According to r2SCAN on r2SCAN+rVV10 geometries, a Zr atom (in C9H17N2Zr; bonded to 2 N and 5 C, and to Ge of the surface) of the adsorbed product of the step Ge-H* + ZrCp(NMe2)3 → Ge-Zr(C5H5)(NMe2)2* + HNMe2 on hydrogen-passivated Ge(100)-2×1 surface with a single H on every dimer atom (0.78 nm⁻² coverage) (remark: the product may have lower forms) has a Zr Bader charge (ground state) of 2.12 e, a Q_Bader of Zr (final state, incl. core-hole charge) of 1.89 e and a screening electrons gained by the adsorbate with the core hole (Bader count, which overstates charge transfer) of 0.45.
According to r2SCAN on r2SCAN+rVV10 geometries, a surface Zr atom (bonded to 6 O, and to Br of the adsorbate; 1.1 Å below the adsorbate-free surface's top heavy atom) beside intact adsorbed HBr on bare monoclinic-phase ZrO2 (-111) substrate (0.75 nm⁻² coverage) (remark: at best metastable, as a reacted form is lower) has a Zr Bader charge (ground state) of 2.62 e and a Q_Bader of Zr (final state, incl. core-hole charge) of 2.65 e.